Calculated properties

At the r²SCAN level, a Ga vacancy near the interface of Al2O3 on GaN(0001) (6.1 Å into the GaN from interface 1, the Ga face, (0001), of GaN against Al2O3, at a site bonded to 4 N) (remark: one site in one model; a broken-symmetry spin state; the same calculation in HSE06 missed its lab check) shows an effective correlation energy U (charge 0) of 0.90 eV.